Calculated properties

At the GGA-PBEsol level, Sc2In2GaN5 (Cm) shows an effective mass of electrons of 0.20 m_e.

At the GGA-PBE level, MgZn7S8 (P3m1) (+1% biaxial strain in the (0001) plane) shows an effective mass of electrons of 0.18 m_e.

According to GGA-PBE, BrI2K3 (P-3m1) has an effective mass of electrons of 0.36 m_e.

When unstrained CSi (α, P63mc) is measured, the electron mass is 0.6 m_e (averaged effective mass). At the GFN1-xTB (tight binding) level, 27R-CSi (+1% uniaxial strain along [1-100]) shows an effective mass of electrons of 0.58 m_e.

At the GLLB-SC level, Cd6SSe2Te3 (P3m1) shows an effective mass of electrons of 0.10 m_e.

According to GGA-PBEsol, CrO4Ta (I41md) (+2.4% biaxial strain in the (110) plane, other dimensions held) (remark: doubtful) has an effective mass of electrons of 1.74 m_e.

At the r²SCAN level, Al2InO6Sc (Cm) shows an effective mass of electrons of 0.41 m_e.

At the PBE+D2 level, ordered In0.5Ga0.5AlS3 (P-3m1) shows an effective mass of electrons of 0.46 m_e.

At the WC level, O6PbSrTi2 (P4/mmm) (-2% uniaxial strain along [001]) (remark: doubtful) shows an effective mass of electrons of 0.61 m_e.

At the DFT-LDA level, BaCd2P2 (P-3m1) (+1.6% biaxial strain in the (0001) plane, other dimensions held) shows an effective mass of electrons of 0.13 m_e.

At the PBE+rVV10L level, KNaMgF4 (I4mm) (-3.6% biaxial strain in the (001) plane, other dimensions held) shows an effective mass of electrons of 0.57 m_e.

According to GGA-PBEsol, ordered LaTa0.5Nb0.5O4 (P2) has an effective mass of electrons of 2.26 m_e.

According to GGA-PBEsol, ORbSY (Pmm2) has an effective mass of electrons of 0.45 m_e.

According to r2SCAN+SOC, GeO (P4/nmm) has an effective mass of electrons of 0.31 m_e.

According to rev-vdW-DF2, ordered Sn0.125Ge0.875S0.25Se0.75 (Pm) (-1.6% biaxial strain in the (001) plane) has an effective mass of electrons of 0.24 m_e.

According to GGA-PBE, InPS3 (C2/m) (on the lattice of AgPS3) has an effective mass of electrons of 1.29 m_e.

At the r²SCAN level, Nb2O10PSb (Pm) shows an effective mass of electrons of 0.75 m_e.

At the mBJ level, CuK2Sb (Cmcm) shows an effective mass of electrons of 0.50 m_e.

According to rSCAN, Al2GaLuO6 (Cm) has an effective mass of electrons of 0.37 m_e.

According to GGA-PBE, F3Lu (P-3m1) (+1.2% biaxial strain in the (0001) plane) has an effective mass of electrons of 0.52 m_e.

At the rev-vdW-DF2 level, ordered W0.5Mo0.5O3 (P21/m) (+2% biaxial strain in the (001) plane) shows an effective mass of electrons of 0.71 m_e.

At the GGA-PBE level, HfZrTi2O8 (C222) (+2% biaxial strain in the (100) plane, other dimensions held) (remark: doubtful) shows an effective mass of electrons of 0.87 m_e.

At the GLLB-SC level, Bi3GeSbTe7 (P3m1) (at 4 GPa) shows an effective mass of electrons of 0.06 m_e.

At the GGA-PBEsol level, ordered In0.5GaAl0.5O3 (R3) shows an effective mass of electrons of 0.25 m_e.